Computed values

At the hybrid DFT (HSE06) level, RbPtPaSe3 (space group Cmcm) shows a calculated band gap of 1.27 eV. According to hybrid DFT (HSE06), MgSeO4 (space group I-4) has a calculated band gap of 6.29 eV. At the r²SCAN+rVV10 level, BiPaS4 (space group P2/m) shows a calculated band gap of 1.75 eV. At the hybrid DFT (HSE06) level, C12H18Cl4N2 (space group P-1) shows a calculated band gap of 4.92 eV. At the hybrid DFT (HSE06) level, Cs2Ag2PbBr6 (space group C2/m) shows a calculated band gap of 2.94 eV. At the hybrid DFT (HSE06) level, Cs2Te5 (space group Cmcm) shows a calculated band gap of 0.91 eV. At the hybrid DFT (HSE06) level, KLa2CuS4 (space group Cmcm) shows a calculated band gap of 2.02 eV. According to DFT (r2SCAN), Sc4CuZnGa2 (space group R-3m) has a calculated band gap of 0.00 eV. According to r²SCAN+rVV10, SnGe2Te3 (space group Immm) has a calculated band gap of 0.00 eV. At the hybrid DFT (HSE06) level, Ba2TeSe4 (space group P21/m) shows a calculated band gap of 1.50 eV. According to hybrid DFT (HSE06), tin(II) metaphosphate (space group P21/c) has a calculated band gap of 5.54 eV. According to r²SCAN+rVV10, CdInPuCl6 (space group P-31c) has a calculated band gap of 1.10 eV. According to hybrid DFT (HSE06), La2MnO5 (space group P21/c) has a calculated band gap of 2.80 eV. At the hybrid DFT (HSE06) level, RaPb3Se4 (space group Cmmm) shows a calculated band gap of 1.30 eV. At the r²SCAN+rVV10 level, Ag2PoI4 (space group I4/m) shows a calculated band gap of 1.73 eV. At the hybrid DFT (HSE06) level, Te3Br (space group P-1) shows a calculated band gap of 1.21 eV. At the hybrid DFT (HSE06) level, C18H13ClN2O2 (space group P-1) shows a calculated band gap of 2.49 eV. According to hybrid DFT (HSE06), Rb2PdS2 (space group Immm) has a calculated band gap of 2.28 eV. According to hybrid DFT (HSE06), AgCoIO6 (space group C2) has a calculated band gap of 1.40 eV. According to hybrid DFT (HSE06), TiFeNiSn (space group F-43m) has a calculated band gap of 0.00 eV. According to hybrid DFT (HSE06), C16H28N10NiO10 (space group P-1) has a calculated band gap of 4.97 eV. According to DFT (r2SCAN), NiIr2Ge3 (space group R-3c) has a calculated band gap of 0.00 eV. At the GW (G0W0 from HSE06) level, In2GeSe4 (space group C2/m) shows a calculated band gap of 0.75 eV. At the hybrid DFT (HSE06) level, Sc2Hf3N4 (space group P-3m1) shows a calculated band gap of 0.00 eV.